| Formula | Space group | System | Method | Remark | Result | measured |
|---|---|---|---|---|---|---|
| Mg4TeSe3 | Pmn21 | (210) surface | r²SCAN+rVV10 | - | surface energy 0.5 J/m² | - |
| monoclinic bismuth gallium oxide (BiGaO4) | P2/c, monoclinic | - | HSE06 | - | calculated least direct gap 1.37 eV; calculated band gap with spin-orbit coupling 1.36 eV; density 8.353 g/cm³; energy above competing phases 114 meV/atom | - |
| tetragonal thorium aluminum carbide (Th3Al2C2) | I4/mmm, tetragonal | (110) facet | r2SCAN | - | surface energy 1.2 J/m² | - |
| Hf4GaN2 | Cmcm | (130) surface | r2SCAN | - | surface energy 1.7 J/m² | - |
| rhombohedral copper tantalum oxide (CuTaO3) | R-3c, rhombohedral | - | r2SCAN | - | volume 11 Å³ per atom | - |
| tetragonal TiPt5Be4 intermetallic | P4/mmm, tetragonal | - | r2SCAN | - | bulk modulus 227 GPa | - |
| orthorhombic ScMn2BC | Cmcm, orthorhombic | - | r2SCAN | the magnetic order is undecided | largest atomic moment 1.55 μB; magnetisation 0.00 T; size of the spin polarisation at Fermi level 0.00 %; lead of parallel spins over the best other order -67 meV per magnetic atom | - |
| triclinic iron titanium oxide (Fe7Ti5O18) | P1, triclinic | - | derived from the RPA on the spins' coupling (on r²SCAN+U's orbitals) | - | absolute difference in energy between parallel spins and the best other order by the RPA 44 meV per magnetic atom | - |
| hexagonal potassium hafnium oxide (K2HfO3) | P6_3/mcm, hexagonal | - | r2SCAN | - | bulk modulus 86 GPa | - |
| tetragonal copper mercury telluride (CuHgTe2) | I-42d, tetragonal | (001) facet | r²SCAN+rVV10 | - | surface energy 0.5 J/m² | - |
| Ca2ZnGe3 | Fddd | (113) surface | r2SCAN | perhaps lowered by a distortion | surface energy 0.7 J/m² | - |
| monoclinic TbCoSn2 intermetallic | P2_1/m, monoclinic | - | r2SCAN | 4f moments left out | largest atomic moment 1.12 μB; magnetisation 0.00 T; size of the spin polarisation at Fermi level 0.00 %; lead of parallel spins over the best other order -60 meV per magnetic atom | - |
| MgSn(BO3)2 | R-3 | - | r2SCAN | - | mean voltage with Li down to 1.5 V 2.01 V; capacity for Li down to 1.5 V 411 mAh/g; change of volume with Li down to 1.5 V 59 %; share of the capacity that fully reducing Sn could supply 100 % | - |
| A-type Y2O3 | P-3m1, trigonal | - | the RPA on formation and cohesion (on r²SCAN's orbitals) | - | formation energy by the RPA -3.86 eV per atom; cohesive energy by the RPA 7.04 eV per atom | Y2O3 (Ia-3): formation enthalpy -1900 kJ/mol (298 K); Y2O3 (cubic, Ia-3): cohesive energy 7.27 eV per atom (atomization enthalpy at 298 K, thermochemical cycle) |
| Hf9W4As | P63/mmc | - | r2SCAN | - | volume 20 Å³ per atom | - |
| Na3InCl6 | P-31c | - | the RPA on the volume (on PBEsol's orbitals) | - | volume by the RPA 25.23 Å³ per atom | - |